DFT results

GGA-PBEsol predicts that a complex of a nitrogen atom occupying an oxygen lattice site and a vacancy on the oxygen sublattice in ferroelectric orthorhombic hafnium oxide (lowest-energy state along the hop path) (remark: a rival form or path lies close; not checked against measurements) has a lowest eigenvalue of the elastic dipole tensor in charge state +1, with the Fermi level at the VBM (positive for lattice expansion) of -4.7 eV, an intermediate principal value of the elastic dipole tensor (positive = expansive) for charge state +1, Fermi level at the VBM of 3.1 eV and a maximum eigenvalue of the elastic dipole tensor Pij for q = +1 and EF = E_VBM (positive = expansive) of 6.9 eV.